DFT results

At the r2SCAN+rVV10 level, a surface O atom (bonded to Si, and to Si of the adsorbate; 0.4 Å below the adsorbate-free surface's top heavy atom) beside the adsorbed product of the step Si-O-H* + HfCl4 → Si-O-HfCl3* + HCl (earlier: SiCl4 binds at O-H and loses Cl as HCl, then H2O replaces the grafted group's Cl with OH, releasing HCl (three times)) on α-cristobalite SiO2 (101) with silanol number αOH = 4.9 nm⁻² (single silanols) (adsorption density 0.61 nm⁻²) (remark: the product may have lower forms) shows a bond length O-Si of 1.60 Å and a bond length O-Si (to the adsorbate) of 1.61 Å.